DFT results

We ran rev-vdW-DF2 on 3R-TaS2 (+1% (0001) biaxial strain, out-of-plane dimension fixed) and found that its theoretical band gap is 0.0 eV. When NbWCr2 (space group #225) is calculated with MACE-MPA-0 (machine-learned potential), the longitudinal speed of sound in a polycrystal is 6.002 km/s, the transverse speed of sound in a polycrystal is 2.561 km/s and the elastic Debye temperature is 353.9 K.